Simulation summary

Task: estimate the r²SCAN+rVV10 result for rhombohedral RhCsTe$_{2}$ (R$\bar{3}$m).
Answer: main component V$_{zz}$ of the EFG tensor at Te -10.2 ×10²¹ V/m² and EFG asymmetry parameter η at the Te site 0.00

Q: What does DFT-r2SCAN give for cubic Ga$_{12}$AgLa$_{4}$ (Im$\bar{3}$m)?
A: The Fermi-level density of states is 0.35 per eV per atom.

Task: estimate the r²SCAN+rVV10 result for tetragonal TcRb$_{2}$Br$_{4}$Cl$_{2}$ (I4/mmm).
Answer: electron effective mass m* 2.50 m_0

Task: estimate the DFT-r2SCAN result for orthorhombic Cu$_{3}$PdSr$_{4}$ (Pmm2).
Answer: interband contribution to ε$_{2}$ at 0.5 eV 37, interband contribution to ε$_{2}$ at 0.75 eV 24, interband contribution to ε$_{2}$ at 1 eV 19, interband contribution to ε$_{2}$ at 1.25 eV 17, interband contribution to ε$_{2}$ at 1.5 eV 15 and interband contribution to ε$_{2}$ at 2 eV 11

Task: estimate the DFT-r2SCAN result for monoclinic MoTa$_{5}$ (C2/m).
Answer: per-atom electron population of the occupied Ta(5d) states 4.0, normalized first moment of the occupied Ta 5d projected density of states about E$_{F}$ -1.83 eV, per-atom electron population of the occupied Mo(4d) states 5.4 and normalized first moment of the occupied Mo 4d projected density of states about E$_{F}$ -1.98 eV

Q: What does DFT-r2SCAN give for the 193Ir Mössbauer spectrum of Ti3Ir3Al2 (R3m)?
A: The ⟨δ⟩ relative to Ir metal is 0.45 mm/s.

Q: What does DFT-r2SCAN give for Gd3OSF5 (Pm)?
A: The ⟨V$_{Bader}$⟩(Gd) is 14.0 Å^3, the ⟨V$_{Bader}$⟩(O) is 12.3 Å^3, the ⟨V$_{Bader}$⟩(S) is 24.6 Å^3 and the ⟨V$_{Bader}$⟩(F) is 12.8 Å^3.

Task: estimate the DFT-r2SCAN result for tetragonal Au$_{2}$PtFe (P4mm).
Answer: PDOS(E$_{F}$) of iron 3d orbitals per eV per atom of Fe 0.93, PDOS(E$_{F}$) of platinum 5d orbitals per eV per atom of Pt 0.35 and PDOS(E$_{F}$) of gold 5d orbitals per eV per atom of Au 0.12